Computed values

elementary step Ta(CH3)(NH2)Cl2(ad) → Ta(NH2)Cl2(ad) + CH3(ad) on ε-TaN(10-11) terminated by N atoms by optB88-vdW//rev-vdW-DF2 (remark: this method puts whole depositions too far uphill) → energy of reaction with all species adsorbed separately -0.45 eV
otherwise clean Si(001)-2×1, reaction SiH2Cl* → SiH2* + Cl* (decomposition of an adsorbed fragment; the group's Cl moves to a surface Si atom that is two bonds from its site, and its Si atom bonds to a surface Si atom that is bonded to its site) at neighbouring atoms of two dimers in one row (Si-SiH2Cl and Si-Cl), 2.36 nm² cell by HSE06-D3(BJ)//r²SCAN+rVV10 (remark: not checked against measurements; its electronic state is in doubt) → E_rxn -0.71 eV
bond cleavage in adsorbed SiH3Cl yielding SiH3* + Cl* on the Mo/Si termination of tetragonal MoSi2(110) by optB88-vdW//rev-vdW-DF2 (remark: not checked against measurements) → energy of reaction with all species adsorbed separately -0.15 eV
2×1-reconstructed clean Si(001), reaction PH3(g) → PH2* + H* (dissociative adsorption) at neighbouring atoms of two dimers in one row (bare Ge and bare Ge), 2.36 nm² supercell by HSE06-D3(BJ)//r²SCAN+rVV10 (remark: not checked against measurements; the path was followed in a higher electronic state) → product energy referenced to the separated reactants -1.51 eV
dissociation of adsorbed cyclo[CH2CH2CH2CH2CH] into cyclo[CH2CH2CH2CHCH]* and H* on Co(0001) by optB88-vdW//rev-vdW-DF2 (remark: not checked against measurements) → energy of reaction with all species adsorbed separately -0.36 eV
the reaction NH* → H* + N* on Mo(110) by optB88-vdW//rev-vdW-DF2 (remark: not checked against measurements) → energy of reaction with all species adsorbed separately -0.20 eV
dissociation of adsorbed cyclo[C(CH)CHCHCHCH] into cyclo[C(C)CHCHCHCH]* and H* on Ir(111) by RPBE//rev-vdW-DF2 (remark: not checked against measurements) → energy of reaction with all species adsorbed separately 0.07 eV
reaction Rh(EtCp)(CO)2* → Rh(CO)2* + (EtCp)* on Rh(111) by r²SCAN+rVV10//rev-vdW-DF2 (remark: this method puts whole depositions too far uphill; the slab's lower magnetic state isn't used) → energy of reaction with all species adsorbed separately -0.96 eV
(101) surface of α-cristobalite SiO2 with a single-silanol density of 4.9 nm⁻², etch step (*O)3Hf(OH) + HCl(g) → (*O)3HfCl + H2O(g) (HCl replacing OH; Hf in place of the reacting Si atom), cell area 1.63 nm² by r²SCAN+rVV10 (remark: not checked against measurements) → E_rxn (non-interacting products minus non-interacting reactants) -0.36 eV, reaction energy before product desorption (relative to isolated reactants) -1.01 eV, desorption energy E_des of the volatile product 0.65 eV
bare Ru(0001), reaction Ru(dmbd)(CO)3 → Ru(dmbd)(CO)2* + CO* (Ru(dmbd)(CO)3 = tricarbonyl(2,3-dimethylbutadiene)ruthenium) at a full inhibitor layer of bis(dimethylamino)dimethylsilane (bound by SiMe2(NMe2)2 → SiC6H17N2* + ½ H2; 1.9 per nm²), 1.57 nm² cell by optB88-vdW//r²SCAN+rVV10 (remark: not checked against measurements; the inhibitors move aside, over an unknown barrier) → reaction energy to the adsorbed products, relative to the separated reactants -1.74 eV
dissociation step Mo(C6H6)(NH2)(ad) → Mo(NH2)(ad) + C6H6(ad) on β-Mo2N(001) with mixed Mo/N termination by RPBE//rev-vdW-DF2 (remark: this method puts whole depositions too far uphill) → energy of reaction with all species adsorbed separately 0.19 eV
reaction C2H2* → 2 CH* on Si-terminated C49-TiSi2(021) (axes a < c < b) by rev-vdW-DF2 (remark: not checked against measurements) → energy of reaction with all species adsorbed separately -0.75 eV
carbon-doped oxide (SiCOH) with one CH3 for every three Si (amorphous Si30C10O55H30 model), reaction Si-CH3 + H2 → Si-H + CH4 of one molecule with one Si-CH3 bond, mean of representative bonds, n = 3 by r²SCAN on r²SCAN+rVV10 geometries (remark: the same calculation in r2SCAN+rVV10 missed its lab check on reaction energies; the glass is a bond-switching model) → energy of reaction (referenced to the free gas and pristine glass, with the byproduct desorbed to the gas phase, negative when favorable) -0.14 eV
the reaction Ti(N(CH3)2)2(C2H5)Cl* → Ti(N(CH3)2)2Cl* + C2H5* on Al-terminated Al3Ti(110) by RPBE//rev-vdW-DF2 (remark: this method puts whole depositions too far uphill) → energy of reaction with all species adsorbed separately -0.72 eV
reaction Al(CH3CH(CH2)CH3)2(dmap)* → Al(CH3CH(CH2)CH3)(dmap)* + CH3CH(CH2)CH3* on Al-terminated θ-CuAl2(001), dmap: 1-dimethylamino-2-propoxide by optB88-vdW//rev-vdW-DF2 (remark: this method puts whole depositions too far uphill) → energy of reaction with all species adsorbed separately -0.30 eV
N2* → 2 N* on the Si-terminated (10-12) surface of NbSi2 by optB88-vdW//rev-vdW-DF2 (remark: not checked against measurements; the surface itself rearranges) → energy of reaction with all species adsorbed separately -2.17 eV
TiN(111) surface with 1 ML of NH at the lattice positions of the next N layer, reaction N-H* + MoO2Cl2 → N-MoO2Cl* + HCl, surface cell area 0.93 nm² by rev-vdW-DF2//r²SCAN+rVV10 (remark: not checked against measurements) → reaction energy to the adsorbed products, relative to the separated reactants -1.07 eV, reaction energy to the fully separated products, referenced to the separated reactants -0.87 eV, E_des of the gaseous product 0.21 eV
Al(CH3)3 + IrCl(CO)3 → Al(CH3)3Cl + Ir(CO)3 reaction with all species adsorbed on Al/Ir-terminated IrAl(110) by rev-vdW-DF2 (remark: this method puts whole depositions too far uphill; a bond is so stretched that an adsorbate may be little more than its pieces) → energy of reaction with all species adsorbed separately -0.10 eV
CH3NH2(a) → CH3NH(a) + H(a) on NiAl(110)-Al/Ni by optB88-vdW//rev-vdW-DF2 (remark: not checked against measurements) → energy of reaction with all species adsorbed separately 0.25 eV
the reaction SiF3I* → SiF2I* + F* on Ni/Si-terminated NiSi(111) by optB88-vdW//rev-vdW-DF2 (remark: not checked against measurements) → energy of reaction with all species adsorbed separately -1.22 eV
Cu2O(100) with 5.6 bridging OH per nm² (a model of copper's native oxide), reaction O-[C6H11]* + Hf(NMe2)4 → O-Hf(NMe2)3* + [C6H11]NMe2 (Hf(NMe2)4 = tetrakis(dimethylamido)hafnium) at a full inhibitor layer of 3-hexyne (bound by hexyne + H* → C6H11*; 2.8 per nm²), less one molecule per cell,, 1.43 nm² cell by optB88-vdW//r²SCAN+rVV10 (remark: not checked against measurements; other bonds change too; the separated products may be too high) → reaction energy to the fully separated products, referenced to the separated reactants 0.61 eV
the reaction CH3CH(CH3)NC(CH3)N* → CH3C(CH3)NC(CH3)N* + H* on Co/Si-terminated CoSi(100) by r²SCAN+rVV10//rev-vdW-DF2 (remark: not checked against measurements; the energy of spin polarization is rev-vdW-DF2's; the slab's lower magnetic state isn't used) → energy of reaction with all species adsorbed separately 0.54 eV
amorphous Al2O3 with 7.2 OH per nm², reaction OH* + OctSH → C8H17S* + H2O (OctSH = 1-octanethiol), 2.22 nm² cell by optB88-vdW//r²SCAN+rVV10 (remark: not checked against measurements; one patch of a glass that a learned potential made; the slab has a lower form) → reaction energy to the adsorbed products, relative to the separated reactants -0.57 eV, reaction energy to the fully separated products, referenced to the separated reactants -0.16 eV, overall energy change from isolated reactants to isolated products (with annealing of the surface) -0.32 eV, E_des of the gaseous product 0.41 eV
reaction Ni(Cp)* → Ni* + (Cp)* on Si-terminated NiSi2(111) by RPBE//rev-vdW-DF2 (remark: this method puts whole depositions too far uphill) → energy of reaction with all species adsorbed separately 0.17 eV